First-principles data

- SrCu2Si2 [I4/mmm], (102) facet: PBEsol surface energy 1.2 J/m2
- Rh2TiIn [I4/mmm], (112) facet: r2SCAN surface energy 1.6 J/m2